Calculated properties

| Compound | Space group | Method | Formation energy [eV/atom] | experiment |
|---|---|---|---|---|
| hexagonal PuHBr2 | P63/mmc, #194 | r²SCAN+rVV10 | -1.55 | - |
| FePtSnO6 | P42nm | r²SCAN+U | -1.32 | - |
| tetragonal WCr3 | P4/mmm, #123 | r²SCAN | 0.14 | - |
| La2Mg3Zn | R-3m | r²SCAN | -0.19 | - |
| tetragonal Sr2Au4ZnSi3 | P-4m2, #115 | r²SCAN | -0.54 | - |
| Ac2SiI2 | R-3m | r²SCAN+rVV10 | -1.36 | - |
| RbLaTeCl2 | Cmcm | r²SCAN+rVV10 | -2.26 | - |
| EuYbHg2Bi4 | I4mm | r²SCAN+rVV10 | -0.52 | - |
| cubic MnPdZn2 | Fm-3m, #225 | r²SCAN | -0.35 | - |
| KPuO3Cl | Cmcm | r²SCAN+U | -2.48 | - |
| NbNi4Au | F-43m | r²SCAN | -0.22 | - |
| monoclinic niobium(IV) oxychloride (NbOCl2) | C2/m, #12 | r²SCAN+rVV10 | -2.12 | NbOCl2 (C2): formation enthalpy = -185.1 kcal/mol (298 K) |